First-principles data

Calculations on tetragonal Zr₂Mn₅Sn₃ (I4/mmm) with r2SCAN meta-GGA yield a formation energy of -0.26 eV per atom.
Calculations on monoclinic ZnSn₂SiO₅ (P2₁/c) with r2SCAN+rVV10 yield a magnetic moment of 0.00 μB per atom.
Calculations on YWO4 (P21/m) with r2SCAN+U yield a largest atomic moment of 0.34 μB, a magnetisation of 0.00 T and a lead of parallel spins over the best other order of -39 meV per magnetic atom.
With r2SCAN meta-GGA, we obtain for monoclinic Ga₇Ge₂ (C2/m) a formation energy of 0.04 eV per atom.